| formula | symmetry | theory | result |
|---|---|---|---|
| Na4CO4 | I-42m, tetragonal | HSE06 | theoretical smallest direct gap 4.08 eV |
| La4Cu2O4Se3 | Amm2, orthorhombic | HSE06 | theoretical smallest direct gap 2.63 eV |
| Li5MgPbBi | R3m | HSE06 | theoretical smallest direct gap 0.88 eV; mass density 5.08 g/cc; decomposition energy (negative if stable) 9 meV atom⁻¹ |
| MgI2 | P63mc | HSE06 | theoretical smallest direct gap 4.75 eV |
| ordered Cs0.5Na0.5H | Cmcm, orthorhombic | HSE06 | theoretical smallest direct gap 4.43 eV |
| GaSi2P | Pmm2, orthorhombic | HSE06 | theoretical smallest direct gap 1.46 eV |
| GaGe2Br7 | C2/m, monoclinic | r2SCAN+D4 | theoretical smallest direct gap 2.83 eV |
| KTl4O2I | P21/m | r2SCAN+rVV10 | theoretical smallest direct gap 1.52 eV |
| Li2TiN2 | P42/nnm, tetragonal | HSE06 | theoretical smallest direct gap 1.26 eV; mass density 3.13 g/cc; decomposition energy (negative if stable) 357 meV atom⁻¹ |
| RaYCuSe3 | Cmcm, orthorhombic | HSE06 | theoretical smallest direct gap 2.15 eV |
| Li3BiF6 | Pmn21, orthorhombic | HSE06 | theoretical smallest direct gap 6.84 eV |
| NaBaCl3 | Cmcm | HSE06 | theoretical smallest direct gap 6.42 eV |
| NaCuMnO4 | P21/m, monoclinic | r2SCAN+U | theoretical smallest direct gap 1.66 eV |
| Mn3Pd7O20 | P2/m, monoclinic | r2SCAN+U | theoretical smallest direct gap 0.90 eV |
| LaBr2Cl | P21/m, monoclinic | HSE06 | theoretical smallest direct gap 4.82 eV |
| Y2In3N5 | P21, monoclinic | HSE06 | theoretical smallest direct gap 2.39 eV |
| Cr3TeI3Br4 | P3m1, trigonal | HSE06 | theoretical smallest direct gap 1.94 eV |
| Na2CrF6 | P42/mnm, tetragonal | r2SCAN | theoretical smallest direct gap 0.71 eV |
| NaBeP | P4/nmm, tetragonal | HSE06 | theoretical smallest direct gap 2.30 eV |
| CsGaH2 | Cmcm, orthorhombic | r2SCAN | theoretical smallest direct gap 1.25 eV |
| Ba2SrWO6 | C2, monoclinic | HSEsol | theoretical smallest direct gap 3.51 eV; mass density 5.31 g/cc |
| RaBaBr4 | I41/amd, tetragonal | HSE06 | theoretical smallest direct gap 5.62 eV |
| BeSO4 | Cc, monoclinic | HSE06 | theoretical smallest direct gap 8.95 eV |
| CsNiGaF6 | Imma, orthorhombic | r2SCAN+U | theoretical smallest direct gap 4.94 eV |